DFT results

Ti4Mo5 (space group I4/mmm, No. 139)
functional: rMS-RPBEl
DOS near EF (about ±0.4 eV): 1.116 states/eV per atom

ThPtAl (space group P31m), neutral Pt vacancy (9-fold site), 54-atom cell
functional: DFT-PBEsol
DOS near EF (about ±0.4 eV): 0.551 states/eV per atom